Simulation summary

Rb2Zr9N9 [P4/nmm] | r2SCAN+rVV10 | atomic volume 19.3 A^3/atom
Ni2GaGe2 [P-3m1], He at an interstitial site | DFT (r2SCAN) (remark: in a cell of 15 atoms) | He binding energy (one added atom) -1.30 eV | ΔV on adding one He atom 6.1 Å3